DFT results

* Bi4CN35 in P1: DFT (LDA) calculated widest DOS gap near the Fermi level EF 1.795 eV, calculated HOMO-LUMO gap 0.167 eV
* HfNb5Pd4Al6 in Amm2: HSE12s cell volume per atom 16.9 Å^3/atom
* CaPdCuZn in R3m: r2SCAN+SOC near-Fermi-level density of states (DOS, window half-width ≈ 0.4 eV) 0.395 states/eV per atom
* Ca2MgAsSb(100) surface in Cmc21, 8.8 Å thick: MS0 (remark: doubtful: it includes the strain energy of another functional's geometry) surface energy per unit area 0.87 J/m²